(11$\bar{2}$0)-oriented ZrNb$_{3}$N$_{4}$ surface (P$\bar{6}$m2, no. 187), 6.0 Å thick layer; r2SCAN+D3(BJ)-ATM+SOC; DOS near E$_{F}$ (about ±0.2 eV) 0.608 states/eV per atom